r2SCAN+rVV10 run on KSrPSe4 (space group No. 11) finished: mean Bader charge (K) = 0.84 e, mean Bader charge (Sr) = 1.53 e, mean Bader charge (P) = 0.55 e, mean Bader charge (Se) = -0.73 e
r²SCAN run on Tl4Mg3SnF12 (space group No. 229) finished: mean Bader basin volume (Tl) = 25.6 Å³, mean Bader basin volume (Mg) = 4.7 Å³, mean Bader basin volume (Sn) = 16.5 Å³, mean Bader basin volume (F) = 14.1 Å³
r²SCAN run on Mg3Ag4 (space group No. 148) finished: mean Bader basin volume (Mg) = 6.2 Å³, mean Bader basin volume (Ag) = 26.6 Å³
r²SCAN run on orthorhombic-II HfO2 finished: mean Bader charge (Hf) = 2.71 e, mean Bader charge (O) = -1.36 e
r²SCAN run on V6FeRh (space group No. 65) finished: electrons per atom (filled shells, V 3d) = 4.0, band centre from the Fermi level (filled shells, V 3d) = -1.71 eV, electrons per atom (filled shells, Fe 3d) = 6.8, band centre from the Fermi level (filled shells, Fe 3d) = -2.47 eV, electrons per atom (filled shells, Rh 4d) = 8.2, band centre from the Fermi level (filled shells, Rh 4d) = -4.00 eV
r2SCAN+U run on RbK2UCl6 (space group R3) finished: magnetisation = 0.098 T
r²SCAN run on CaAl12O19 (space group P63mc) finished: energy of formation = -3.31 eV per atom [experiment: CaAl12O19 (P63/mmc): formation enthalpy -10813 kJ/mol (298 K)]
r²SCAN run on CrSi (space group No. 129) finished: mean Bader basin volume (Cr) = 10.5 Å³, mean Bader basin volume (Si) = 12.6 Å³
r2SCAN+U run on BiCr3(BO3)4 (space group No. 155) finished: electron density of states mass = 4.4 m_e, effective density of conduction states at 300 K = 2.3e+20 per cm³, distance to the next conduction band of its spin = 0.02 eV, distance to the conduction bottom of the other spin = 0.50 eV, hole mass = 1.6 m_e, hole density of states mass = 0.92 m_e
r²SCAN run on Co4AgAl5 (space group P4/mmm) (remark: metallic, and in good metals electrons carry most of the heat) finished: bulk over shear modulus = 1.61, longitudinal sound speed = 6.66 km/s, transverse sound speed = 3.88 km/s, mean sound speed = 4.31 km/s, Debye temperature = 555 K, minimum lattice thermal conductivity = 1.5 W/(m K)
r²SCAN run on Hf4C2SbAs (space group No. 187) finished: mean Bader charge (Hf) = 1.77 e, mean Bader charge (C) = -2.25 e, mean Bader charge (Sb) = -1.10 e, mean Bader charge (As) = -1.47 e
r²SCAN run on Ti2MnPtSb2 (space group No. 160) finished: electrons per atom (filled shells, Ti 3d) = 2.9, band centre from the Fermi level (filled shells, Ti 3d) = -1.75 eV, electrons per atom (filled shells, Mn 3d) = 6.0, band centre from the Fermi level (filled shells, Mn 3d) = -1.96 eV, electrons per atom (filled shells, Pt 5d) = 9.0, band centre from the Fermi level (filled shells, Pt 5d) = -4.49 eV
r²SCAN run on Ti2Ir3In (space group No. 123) finished: interband ε2 (0.5 eV) = 54, interband ε2 (0.75 eV) = 40, interband ε2 (1 eV) = 24, interband ε2 (1.25 eV) = 25, interband ε2 (1.5 eV) = 25, interband ε2 (2 eV) = 23
r²SCAN run on CrAlP (space group No. 107) finished: hole mass (in the ab plane) = 0.53 m_e
r2SCAN+rVV10 run on Ba2ZnPN (space group No. 11) finished: electrons per atom (filled shells, Ba 5p) = 6.0, band centre from the valence band top (filled shells, Ba 5p) = -12.77 eV, electrons per atom (filled shells, Zn 3d) = 9.9, band centre from the valence band top (filled shells, Zn 3d) = -6.81 eV, electrons per atom (filled shells, P 3p) = 4.7, band centre from the valence band top (filled shells, P 3p) = -1.74 eV
r²SCAN run on ScZnGa (space group P63mc) finished: width of hyperbolic range = 0.02 eV, mean interband ε2 from 800 to 2500 nm = 24